First-principles data

## MgBe3Se4 [P-43m]
PBEsol+D3(BJ) results
computed band gap: 2.6 eV